Simulation summary

Formula & Symmetry & System & Theory & Result & experiment \\
\hline
sinoite (Si$_{2}$N$_{2}$O) & - & antimony on the silicon site (SbSi), 1 out of 12 & BLYP & computed largest E$_{g}$ near the Fermi energy 2.388 eV; computed E$_{gap}$ (HOMO-LUMO) 0.478 eV & - \\
SnSi$_{7}$C$_{8}$ & Pm & neutral silicon-on-carbon antisite (SiC) (site 3 of 8), supercell size: 32 atoms & GGA-PBE & computed largest E$_{g}$ near the Fermi energy 0.823 eV; computed E$_{gap}$ (HOMO-LUMO) 0.823 eV & - \\
monoclinic HfO$_{2}$ & P2$_{1}$/c & - & HSE06@PBE & computed largest E$_{g}$ near the Fermi energy 5.876 eV; computed E$_{gap}$ (HOMO-LUMO) 5.876 eV & band gap = 5.7 eV (monoclinic) \\
Ga$_{2}$AlAs$_{3}$ & Imm2 & tin on the gallium site (SnGa), 1 out of 10 & RPBE & computed largest E$_{g}$ near the Fermi energy 0.579 eV; computed E$_{gap}$ (HOMO-LUMO) 0.000 eV & - \\
Na4SeSO8 & F222 & neutral O monovacancy (V_O) (4-fold site), 28-atom cell & r²SCAN & computed largest E$_{g}$ near the Fermi energy 4.486 eV; computed E$_{gap}$ (HOMO-LUMO) 4.486 eV & - \\
Al$_{5}$GaP$_{6}$ & Cm & - & r²SCAN & computed largest E$_{g}$ near the Fermi energy 1.914 eV; computed E$_{gap}$ (HOMO-LUMO) 1.914 eV & - \\
KNaLi2Te2 & Pmma & neutral K vacancy, 24-atom cell & GGA-PBE & computed largest E$_{g}$ near the Fermi energy 2.041 eV; computed E$_{gap}$ (HOMO-LUMO) 0.000 eV & - \\
GaBS$_{2}$ & P$\bar{6}$m2 & neutral boron vacancy (VB), supercell size: 32 atoms & PBE0 & computed largest E$_{g}$ near the Fermi energy 0.456 eV; computed E$_{gap}$ (HOMO-LUMO) 0.000 eV; total magnetization of the cell 1 μB; maximum site-projected spin moment 0.241 μB & - \\